DFT results

Within DFT (PBEsol), cubic YZrCo$_4$ (space group F$\bar{4}$3m, cubic) is found to have an enthalpy of formation of -0.25 eV/atom.
Within r2SCAN meta-GGA, orthorhombic TaSi (space group Cmcm, orthorhombic) is found to have an enthalpy of formation of -0.44 eV/atom.
tetragonal MgInSi (space group I4/mmm, tetragonal) was studied in r2SCAN meta-GGA, where its enthalpy of formation equals 0.09 eV/atom.
Within r2SCAN+U, monoclinic Ni$_2$IrO$_5$ (space group C2/m, monoclinic) is found to have an enthalpy of formation of -0.70 eV/atom.
monoclinic TiTl$_2$ (space group C2/m, monoclinic) was studied in optB86b-vdW, where its enthalpy of formation equals 0.35 eV/atom.
wolframite-type InVO4 (space group P2/c) was studied in r2SCANh, where its enthalpy of formation equals -2.23 eV/atom.
Os3TaO8 (space group Immm) was studied in r2SCAN meta-GGA, where its enthalpy of formation equals -1.53 eV/atom.
RbNbO3 (space group Cc) was studied in r2SCAN meta-GGA, where its enthalpy of formation equals -2.69 eV/atom.